Calculated properties

monoclinic HfO$_2$ (No. 14), Nb–vacancy defect pair (Nb$_{\mathrm{Hf}}$–V$_{\mathrm{O}}$), O site surrounded by 4 Hf atoms averaging 2.20 Å away, m$_{tot}$(q = +1) = 0 μB, m$_{tot}$(q = 0) = 1 μB by r²SCAN + one-dimensional multiphonon theory with HSE06 coupling (remark: other routes probably dominate; such values missed their lab check badly, and real capture can be far faster) → direct multiphonon capture cross-section at 300 K (electron capture at charge +1) 1.1e-14 cm²
interstitial H in amorphous In-Ga-Zn oxide (In:Ga:Zn = 2:3:1), 174-atom sample no. 5, Fermi level at the conduction band minimum, against ½H2 by HSE06 (relaxed in HSE06) (remark: a learned potential made the glass; not checked against measurements; includes a lasting rearrangement of the glass) → formation energy at the most stable site (charge -1, as a hydroxyl beside two trapped electrons) 0.29 eV
glassy InGaZnO$_4$, O atom (bonded to 1 In, 1 Ga and 1 Zn at 1.87 to 2.10 Å), pristine, quenched model 2 by LAK on r²SCAN geometries (remark: such values missed their lab check; a learned potential made the glass) → quadrupole coupling C_Q of ¹⁷O 3.27 MHz
(11$\bar{2}$0) 4H-SiC with a nitrided SiO$_2$ dielectric, Si atom (bonded to 4 O at 1.61 to 1.66 Å; 1.6 Å into the amorphous SiO2 from the interface) in a stack by PBEsol ΔSCF on HSE06 geometries (remark: atoms' shifts narrowly missed their lab check; one small model of the interface; the frozen core made Si's shifts 12% too large in test molecules; includes this model's interface dipole) → core-level Si 2p binding-energy shift (relative to the mean line inside the 4H-SiC) 2.53 eV, initial-state part of the Si 2p shift (relative to the mean line inside the 4H-SiC) 1.25 eV, final-state (screening) part of the Si 2p shift (relative to the mean line inside the 4H-SiC) 1.28 eV
(100)-oriented silicon (2×1 surface, 1 NH$_2$ + 1 H on each dimer, all NH$_2$ on one side of the dimer row), etch step (*Si)2(*SiH)Si(NH2) + H2O(g) → (*Si)2(*SiH)Si(OH) + NH3(g) (H2O replacing NH2), cell area 1.18 nm² by r²SCAN+rVV10 → length of the new Si-O bond in the product 1.66 Å
SiHMe3 adsorbed on amorphous SiO2 with 4.1 OH per nm², molecularly adsorbed at 0.69 per nm² by HSE06-D3//r²SCAN+rVV10 (remark: the same calculation in r2SCAN+rVV10 missed its lab check; one small patch, and a learned potential made the glass; the surface is metastable, as it has a lower form) → adsorption energy (negative if bound) -0.78 eV
wurtzite-type CoO(0001) surface with a bridging OH coverage of 5.7 nm⁻² (model of the native oxide of Co), reaction MoCl5 → MoCl4* + Cl*, surface cell area 1.40 nm² by r²SCAN+rVV10 (remark: other bonds change too) → Mo-O distance at the transition state (a bond that the reaction forms) 1.72 Å, Cl-Co distance at the transition state (a bond that the reaction forms) 2.25 Å, Mo-Cl distance at the transition state (a bond that the reaction breaks) 3.45 Å, lower bound on the transition state's imaginary frequency 47 cm-1, zero-point correction to the transition-state energy (relative to the separated reactants) 0.03 eV
reaction Ir(EtCp)(cod)* → Ir(cod)* + (EtCp)* on Si-terminated IrSi(011) (axes b < a < c), cod: 1,5-cyclooctadiene by RPBE//rev-vdW-DF2 (remark: the barrier may be far too high, as the path may not begin at the reactant's lowest pose; DFT didn't follow the whole path; the reactant is unbound in this method, so this means little) → activation barrier from the adsorbed reactant 1.42 eV
gas-phase dissociative attachment (e + ZrCl$_3$(NSi$_2$H$_6$) → NSi$_2$H$_6$⁻ + ZrCl$_3$) by B2GP-PLYP-D3(BJ)//ωB97X-D3(BJ) (remark: not checked against measurements) → thermochemical threshold energy at 0 K 1.93 eV
*HCN → *CH + *N on Ru(0001) predosed with fluorine to 7.9 atoms nm⁻², supercell area of 1.02 nm² by RPBE//rev-vdW-DF2 (remark: the layer rearranges into a higher form than its reference, and a lower one may exist; the barrier may be too low, as DFT didn't follow the whole path; any barrier to entering the layer is left out) → energy of the transition state relative to the gas-phase reactant 0.64 eV
model native oxide of Mo: a-MoO$_3$, 4.1 OH nm⁻², reaction MoOCl4 → MoOCl3* + Cl*, 10 Pa gas pressure, 1.46 nm² cell by transition-state theory on optB88-vdW//r²SCAN+rVV10 (remark: r2SCAN+rVV10 missed its lab check on sticking probabilities; from a constrained structure, not a true saddle; one patch of a glass that a learned potential made; with estimated vibrations) → Arrhenius activation energy of the reaction from the adsorbed state (250 °C) 0.70 eV, log10 of the rate constant of the reaction from the adsorbed state in s⁻¹ (250 °C) 5.8, log10 of the reverse rate constant in s⁻¹ (250 °C) 5.6, log10 of the forward rate per site in s⁻¹, ignoring the reverse reaction (250 °C) 1.2
conversion of surface-bound Zn(C$_2$H$_5$)$_2$ and MoF$_6$ into surface-bound Zn(C$_2$H$_5$)$_2$F and MoF$_5$ on Mo(110) by harmonic transition-state theory on RPBE//rev-vdW-DF2 (remark: a bond is so stretched that an adsorbate may be little more than its pieces; the path may rise further; only an estimate, as no saddle converged; further bonds break past the saddle) → log10 of the backward rate constant in s⁻¹ (300 °C, per site at unit coverages) 1.2